Computed values

Formula & Case & Method & Remark & Result \\
\hline
V_O in a-In-Si-Zn-O (In:Si:Zn = 3:1:2) & averaged over sites & r2SCAN meta-GGA & a learned potential made the glass; not checked against measurements & minimum activation energy for a single vacancy jump, charge state +2 0.71 eV \\
V_O filled by one H in amorphous In-Hf-O, In:Hf = 5:1 & average over 3 sites with 3 In around the site & HSE06 hybrid DFT & a learned potential made the glass; not checked against measurements; in r2SCAN it would probably ionise first at some sites & lowest activation energy for one-step transfer of H from metal to oxygen forming OH, charge +1 1.10 eV \\
amorphous In$_2$O$_3$ containing an H_i defect & averaged over sites & HISS & a learned potential made the glass; not checked against measurements; in r2SCAN it would probably ionise first at some sites; a larger cell would probably lower r2SCAN's barrier at some sites & lowest barrier for a single H hop between metal atoms, charge state -1 0.74 eV \\
O_i in a-In-Ga-Zn-O (In:Ga:Zn = 2:3:1) & averaged over sites & HISS & a learned potential made the glass; not checked against measurements; it may sooner change its charge at most sites; a lower hop is often missed & lowest single-hop barrier (charge 0, the O-O bond passes to another pair of O) 1.72 eV \\
F-doped amorphous In-Ga-O (one F_O, In:Ga = 1:5) & averaged over sites & HSE06 (relaxed in HSE06) & a learned potential made the glass; not checked against measurements; a lower hop is often missed; one hop doesn't show how mobile it is & lowest barrier to a single site-to-site hop of F, q = +1 1.40 eV \\
V_O in a-In-Sn-Zn-O (In:Sn:Zn = 3:1:2) & average of 3 O sites with 2 In, 1 Sn and 1 Zn as nearest neighbors & HSE06 hybrid DFT & a learned potential made the glass; not checked against measurements & minimum activation energy for a single vacancy jump, charge state +2 0.43 eV \\
amorphous Ga$_2$O$_3$ containing an O_i defect & averaged over sites & r2SCAN meta-GGA & a learned potential made the glass; not checked against measurements; it may sooner change its charge at most sites; a lower hop is often missed & lowest single-hop barrier (charge 0, the O-O bond passes to another pair of O) 1.09 eV \\
interstitial H in amorphous InGaZnO4 & mean over 10 sites with 1 In + 2 Zn around the hydroxyl's O & HSE06 hybrid DFT & a learned potential made the glass; not checked against measurements & lowest single-step proton hopping barrier between O atoms, charge state +1 0.74 eV \\